Computed values

According to DFT (PBEsol), adsorbed atomic I on the (111) surface of Cu [Fm-3m] (unreconstructed, with the B step (close-packed, with a triangular microfacet), on the vicinal (332) surface with terraces 11.7 Å wide, one I per 7.6 Å of step, with I at the step, in an hcp hollow, bonded to 1 Cu of the step's edge and 2 Cu of the terrace) (remark: converged only to about 0.04 eV) has a change in the work function from the clean surface's of -0.13 eV.